Crystal  Symmetry  System  Theory  Remark  Result
GaN (gallium mononitride)  -  substitutional Al on the Ga site, sublattice concentration 1/18  PBEsol  -  a-axis length 3.179 angstrom; lattice parameter c 5.178 angstrom; mean distance between the dopant and its 4 nearest neighbours 1.900 angstrom; relative change in volume per atom -0.402 %
HfO8Ti2Zr  P2, no. 3  -  GW (G0W0@PBE)  -  calculated E_gap 4.4 eV
TiPtSTe3  Pm  sheet, 1 layer  r²SCAN+rVV10  doubtful  WF 4.5 eV
MoSi4W  Cmmm, no. 65  -  revPBE  -  DOS near E_F (about ±0.4 eV) 0.129 states/eV per atom
Cd3SSe2  Immm  -  PET-MAD-S 1.6 (machine-learned potential)  -  formation enthalpy -0.7 eV per atom
Ge4Pb2SiSn  Amm2, no. 38  neutral antisite Pb on the Si sublattice, 32 atoms/cell  LDA  -  DOS near E_F (about ±0.4 eV) 0.142 states/eV per atom
HfTiO4 (hafnium titanate)  P-421m, no. 113  (100) face, 4.8 Å thin film  PBE  -  surface energy σ 0.8 J m-2
Li5Al4  P-3m1  (11-20) surface, 4.5 Å film  r2SCAN  -  WF 3.0 eV
Mo2S4Se2W  P3m1, no. 156  substitutional As on the Se site (next to 3 Mo), sublattice concentration 1/8  PBE  doubtful: it includes the strain energy of another functional's geometry  energy of substitution 1.5 eV
Bi2SeTe2  R-3m, no. 166  isolated sheet, 2 layers thick  LDA  -  ionization potential (IP) 5.3 eV
MnZn  Pm-3m, no. 221  -  PBE  -  magnetic moment 1.4 Bohr magnetons per atom
CN2Ti3  P-1, no. 2  substitutional F on the N site (site 3 of 3), sublattice concentration 1/12  PET-MAD-S 1.6 (machine-learned potential)  -  energy of substitution -0.8 eV